Calculated properties

adsorbate-free W(110) against non-crystalline Si₃N₄ with 4.3 NH₂ and 4.3 NH per square nanometre, initial uptake of tetrakis(tert-butoxo)hafnium after the inhibitor (dimethylamino)trimethylsilane (100 Pa; a full layer wherever it stays), precursor at 10 Pa; transition-state theory on optB88-vdW//r²SCAN+rVV10 (no better than guessing on published processes) (remark: r2SCAN+rVV10 missed its lab check on sticking probabilities; first steps on ideal surfaces, not a film's selectivity; one patch of a glass that a learned potential made; the slab has a lower form; this approach missed its lab check on selectivity; uptake on W(110) may be too high); decadic logarithm of the uptake rate ratio r(W(110))/r(Si₃N₄) at 150 °C: -19.8; decadic logarithm of the uptake rate ratio r(W(110))/r(Si₃N₄) at 250 °C: -17.9; decadic logarithm of the uptake rate ratio r(W(110))/r(Si₃N₄) at 350 °C: -15.3
Pd₂Si (P6̄2m), self-supporting film (orientation (101̄0), thickness 0.56 nm), 7 atomic layers, both faces Pd-terminated and cut 0.34 Å above the next Si layer, 300 K, current along [1-210]; PBEsol + non-self-consistent spin-orbit coupling on rescaled r²SCAN geometries (remark: not checked against measurements); conductance per unit width in the ballistic limit (Fermi energy shifted by -0.2 eV): 3.35 G₀/nm; conductance per unit width in the ballistic limit (Fermi energy shifted by -0.1 eV): 2.97 G₀/nm; conductance per unit width in the ballistic limit (Fermi energy shifted by +0.1 eV): 2.05 G₀/nm; conductance per unit width in the ballistic limit (Fermi energy shifted by +0.2 eV): 2.07 G₀/nm
Ir (Fm-3m), O migration by the interstitial mechanism, at the highest saddle for diffusion in three dimensions, O next to 6 Ir; r2SCAN meta-GGA; d_min(O-Ir): 1.92 Å; distance from O to the nearest ideal Ir lattice site: 1.64 Å; O hop length: 1.27 Å
hydroxylated monoclinic HfO2(-111), with 2.3 terminal OH and 2.3 bridging OH per nm², C atom (bonded to H, 2 C and Hf; one of 5 alike) of intact adsorbed HfCp(NMe2)3, coverage 0.76 per nm²; PBEsol ΔSCF on r²SCAN+rVV10 geometries (remark: not checked against measurements); carbon 1s core-electron binding energy shift (ΔCEBE) relative to C bonded to H, 2 C and Hf in tris(dimethylamino)cyclopentadienyl hafnium vapor: 0.04 eV
the gas-phase dissociation Mg(iPr)Cl⁺ → Mg(iPr) + Cl⁺; ωB97M-V//ωB97X-D3(BJ) (remark: not checked against measurements); dissociation energy at 0 K: 9.83 eV
gaseous Ga(OEt); PBE0-D3(BJ); coordination bond length Ga-O, central atom to ligand: 1.790 Å; q_IAO of the central Ga: 0.42 e; QTAIM charge on the central Ga: 0.68 e
the gas-phase reaction BMe3(thf) → BMe3 + THF, thf: tetrahydrofuran; PBE0-D3(BJ) (remark: this method missed its lab check); bond dissociation enthalpy at 298 K: 27.7 kJ/mol; entropy of reaction, ΔS_rxn (T = 298 K, P = 1 bar): 188 J/(mol K)
low-density non-crystalline InGaZnO₄ (mass density 5.24 g/cm³), O atom (bonded to 1 In, 1 Ga and 1 Zn; 3.15 Å from the defect) at interstitial H (charge -1; as H on metal; nearest metals Ga at 1.6 Å, Zn at 1.8 Å, Ga at 3.0 Å, Zn at 3.2 Å and Ga at 3.3 Å); r2SCAN meta-GGA (remark: not checked against measurements; a learned potential made the glass; usually not the lowest form at this charge; without the cell's charged background, about 0.2 eV higher per unit of positive charge; with the core hole its sign may differ); initial-state O 1s core-level shift (CLS) from the mean O binding energy in the defect-free film: -0.50 eV; O 1s BE shift (initial state only, same atom, defective minus pristine): 0.01 eV
bare TiN(100), reaction [C5H7O2]* + Mo(NtBu)2(NMe2)2 → NMe2* + [C5H7O2]Mo(NtBu)2(NMe2)* (Mo(NtBu)2(NMe2)2 = bis(tert-butylimido)bis(dimethylamido)molybdenum) at a full inhibitor layer of acetylacetone (enol) (bound by Hacac → C5H7O2* + ½ H2; 3.4 per nm²), 1.78 nm² cell, gas at 10 Pa; transition-state theory on rev-vdW-DF2//r²SCAN+rVV10 (remark: not checked against measurements; from a constrained structure, not a true saddle; its electronic state is in doubt; the final products' energy is unknown; with estimated vibrations); log10(r_net / s⁻¹) per site at 150 °C, competing reactions neglected: -64.3; log10(r_net / s⁻¹) per site at 250 °C, competing reactions neglected: -53.4; log10(r_net / s⁻¹) per site at 350 °C, competing reactions neglected: -46.0
F on O's site in amorphous In-Ga-Zn oxide (In:Ga:Zn = 3:1:2), at an O site originally bonded to In at 2.07 Å, In at 2.13 Å, In at 2.15 Å; DD-PBE0 (remark: a learned potential made the glass; not checked against measurements; one site in one model); reaction energy ΔE for V_O (charge 0) + ½F₂ → filled site (charge +1) with EF at the conduction band minimum (negative if favourable): -4.89 eV; reaction energy ΔE for V_O (charge +2) + ½F₂ → filled site (charge +1) with EF at the conduction band minimum (negative if favourable): -4.51 eV
beta-N₄Si₃, Auᵢ, charge 0, spin 1/2, about C3h symmetry, nucleus: N with 3 Si at 1.73 to 1.74 Å, 5.42 Å from the atom with the most spin, mean of 6 alike; HSE06 hybrid DFT; ¹⁴N isotropic hyperfine coupling constant: 0.87 MHz; dipolar hyperfine coupling T of ¹⁴N (A∥ = A_iso + 2T): 0.13 MHz; e²Qq/h (¹⁴N): -2.37 MHz; electric field gradient asymmetry parameter: 0.09; spin-up minus spin-down electron count in the atom's Voronoi cell: 0.003 electrons; p-projected spin magnetization within the atom's PAW sphere: 0.001 electrons
gas-phase reaction AlCl2(NEtMe) → AlCl2(NHMe) + C2H4; ωB97M-V//PBE0-D3(BJ) (remark: not checked against measurements); enthalpy of activation at 298 K (one step): 312.1 kJ/mol; Gibbs free energy of activation at 298 K and 1 bar (one step): 313 kJ/mol; Gibbs free energy of activation at 500 K and 1 bar (one step): 314 kJ/mol; Gibbs free energy of activation at 700 K and 1 bar (one step): 314 kJ/mol
slab model of the monoclinic Hf₀.₅Zr₀.₅O₂ (110) surface (P21/c, free-standing, 8 cation layers), Hf and Zr in alternate planes, bare; LDA on r²SCAN+rVV10 geometries (remark: not checked against measurements); E_surf (mean of both faces): 1.64 J m-2; E − E(bulk monoclinic P21/c): 488.7 meV per cation; total energy of the corresponding bulk phase relative to the bulk m-phase (P21/c): 0.3 meV per cation; absolute difference in E_vac between the top and bottom surfaces: 0.02 eV
Al(CH₂CHCH₂)I* → AlI* + CH₂CHCH₂* on Al/Ni-terminated NiAl(110); harmonic transition-state theory on rev-vdW-DF2 (remark: this method missed its lab check on barriers; the saddle has no imaginary mode on a rigid slab); log10(k1/s⁻¹), forward step, T = 200 °C: 7.5; log10(k1/s⁻¹), forward step, T = 300 °C: 8.2; log10(k1/s⁻¹), forward step, T = 400 °C: 8.7; 300 °C reverse rate constant per site at unit coverages, log10(k/s⁻¹): 10.9
complex formed between SiCl₃(CH₂CH₂CH₃) and Si(O)(OSiH₃)₃ in the gas phase before they react to yield SiCl₃(CH₂CHCH₃) and Si(OH)(OSiH₃)₃, doublet; second reactant: a molecular model of a non-bridging oxygen, which is an Si-O radical; surface modeled: silica; PW6B95-D3(BJ)//ωB97X-D3(BJ) (remark: not checked against measurements); enthalpy minus the summed enthalpies of the isolated reactants, all at 298 K: -31.6 kJ/mol
methyl-terminated amorphous SiO₂ with residual OH (2.8 Si-CH₃ and 1.4 OH per nm²), a model of SiOCH, reaction [C4H12NSi]* + Ru(dmbd)(CO)3 → [C4H12NSi]Ru(dmbd)(CO)2* + CO (Ru(dmbd)(CO)3 = tricarbonyl(2,3-dimethylbutadiene)ruthenium) at a full inhibitor layer of bis(dimethylamino)dimethylsilane (bound by SiMe2(NMe2)2 + H* → SiC4H12N* + C2H7N; 0.7 per nm²), 1.45 nm² cell, gas at 10 Pa; transition-state theory on HSE06-D3(BJ)//r²SCAN+rVV10 (remark: not checked against measurements; an unconfirmed saddle; one patch of a glass that a learned potential made; the slab may have a lower form; with estimated vibrations); activation energy for reaction out of the adsorbed state from the Arrhenius equation at 250 °C: 1.90 eV; decadic logarithm of the rate coefficient in s⁻¹ for reaction out of the adsorbed state at 250 °C: -6.4; lg(k_rev/s⁻¹), T = 250 °C: 6.5; base-10 logarithm of the reactive sticking coefficient, 250 °C: -19.5
gas-phase dissociation Ti(OMe)⁺ → Ti⁺ + OCH3; ωB97M-V//ωB97X-D3(BJ) (remark: not checked against measurements; unsure, as CCSD(T) disagrees); dissociation energy at 0 K: 4.35 eV
clean Ru(0001), TiCl4 adsorbed on a full inhibitor layer of bis(dimethylamino)dimethylsilane (bound by SiMe2(NMe2)2 → SiC6H17N2* + ½ H2; 1.9 per nm²), less one molecule per cell,, 1.57 nm² cell, gas at 10 Pa; transition-state theory on rev-vdW-DF2//r²SCAN+rVV10 (remark: not checked against measurements; with estimated vibrations); log10 of the equilibrium fractional coverage of the molecular (non-dissociated) precursor state at 250 °C, ignoring its reactions: 0.0
wurtzite GaN alloyed with Ca and Si at 8.33% and 8.33% of the cation sites, respectively, stress-free, one quasi-random Ga40Ca4Si4N48 cell; r²SCAN+rVV10; V per cation: 23.12 Å3; lattice parameter ratio c/a: 1.628; ⟨u⟩: 0.3770
Hf₀.₅Zr₀.₅O₂ with the antipolar Pbca structure, clamped to the polar phase's (001) plane at +2% biaxial strain, in its own lowest orientation, one quasi-random Hf16Zr16O64 cell; DFT (PBEsol) (remark: not checked against measurements); calculated bandgap: 3.88 eV
GaP, V_{Ga}, charge -1, spin 1, about C3v symmetry, nucleus: P with 4 Ga at 2.36 to 2.39 Å, 3.91 Å from the atom with the most spin, mean of 6 alike; PBEsol on HSE06 geometries (remark: the isotropic part lacks core polarization; in a test radical the isotropic part was over 25% off the all-electron value); ³¹P Fermi contact hyperfine constant: 14.4 MHz; ³¹P anisotropic hyperfine coupling constant b (A∥ = a + 2b): 8.33 MHz
gas-phase electron-impact dissociative ionization e + WO₂(OH) → WO(OH)⁺ + O + 2e; CCSD(T)//ωB97X-D3(BJ) (remark: not checked against measurements); thermodynamic energy threshold E_thr at 0 K: 15.30 eV
two-atom system of uncharged Fe and In in free space, lowest electronic state found, relative to the separate atoms; scalar-relativistic Hartree-Fock (remark: not checked against measurements); E_int at R = 1.3 Å: 47.71 eV; E_int at R = 1.4 Å: 32.26 eV; E_int at R = 1.5 Å: 22.08 eV; E_int at R = 1.6 Å: 15.22 eV; E_int at R = 1.8 Å: 7.335 eV; E_int at R = 2 Å: 3.597 eV
breakup of free NFBr⁻ (a cluster of weakly interacting fragments) into the NF⁻ anion and neutral Br; ωB97M-V//ωB97X-D3(BJ) (remark: not checked against measurements); dissociation energy at 0 K: 3.08 eV
V_O near the a-HfO₂/1L-WS₂ interface, 3.2 Å into the amorphous HfO2 from interface 1, at a site bonded to 3 Hf; r²SCAN+rVV10 (remark: one site in one model; a lower structure may be missing; the same calculation in HSE06 missed its lab check); effective correlation energy U (negative for negative-U behavior), charge state +1: 1.01 eV
reactant complex of the gas-phase oxidative addition Mo(CH2CHCH2)Cp(CO) + CH3OH → MoH(CH2CHCH2)(CH3O)Cp(CO), singlet; ωB97M-V//ωB97X-D3(BJ) (remark: not checked against measurements); enthalpy minus the summed enthalpies of the isolated reactants, all at 298 K: -86.5 kJ/mol
ZrO₂:Gd (6.25 cat%) in the monoclinic P21/c phase with compensating V_O on 1.56% of sites, clamped to the polar phase's (111) plane at +1% biaxial strain, in its own lowest orientation, one quasi-random Zr30Gd2O63 cell; r2SCAN meta-GGA (remark: not checked against measurements); ΔE relative to the polar Pca2_1 film: 33.9 meV per formula unit
Si₂H₆ on hydroxylated hexagonal La₂O₃(0001) at 10.0 OH nm⁻², coverage 0.83 per nm², intact; r²SCAN+rVV10 (remark: one of several forms of this termination; the surface is metastable, as it has a lower form); d_min(H_ads-La_surf): 2.86 Å; largest change in Si-H bond length on adsorption: 0.007 Å; largest change in Si–Si bond distance upon adsorption: 0.000 Å
CH₃C(CH₂)NH₂(a) → CH₂C(CH₂)NH₂(a) + H(a) on the Si-terminated (111) face of CoSi₂; r²SCAN+rVV10//rev-vdW-DF2 (remark: not checked against measurements); reaction energy at infinite separation of the adsorbed species: -0.30 eV
amorphous ternary oxide containing gallium and zinc in a mole ratio of 1 to 5, O atom (neighbours Zn at 1.94 Å (which has 3 O), Zn at 2.01 Å (5 O), Zn at 2.01 Å (4 O), Zn at 2.06 Å (4 O); 2.79 Å from the defect) at an O vacancy (charge +1; the missing O was bonded to 4 Zn; nearest metals Zn at 1.8 Å, Zn at 1.9 Å, Zn at 2.4 Å, Zn at 3.0 Å and Zn at 3.1 Å); r2SCAN meta-GGA (remark: not checked against measurements; a learned potential made the glass; this form is never the stable one in HSE06); oxygen-17 isotropic hyperfine coupling (HFC): -38.6 MHz; principal value of A(¹⁷O) with the smallest magnitude: -29.5 MHz; principal ¹⁷O HFCC (middle in magnitude): -29.6 MHz; ¹⁷O hyperfine principal value (largest in magnitude): -56.7 MHz
a-InGaZnO (In:Ga:Zn = 3:1:1), O atom (bonded to 2 In, 1 Ga and 1 Zn; 3.11 Å from the defect) at an O vacancy (charge 0; the missing O was bonded to 2 In and 2 Zn; nearest metals In at 1.7 Å, Zn at 2.1 Å, In at 2.2 Å, Zn at 2.6 Å and Ga at 3.2 Å); LAK on r²SCAN geometries (remark: such values missed their lab check; a learned potential made the glass); ¹⁷O quadrupolar coupling constant C_Q: 2.77 MHz
CaF₂ (Fm3̄m), Na_{Ca}, in its lowest form at each charge; HSE06 hybrid DFT (remark: not checked against measurements); isotropic elastic dipole in charge state -1 with the Fermi level at the VBM (positive for lattice expansion): 2.4 eV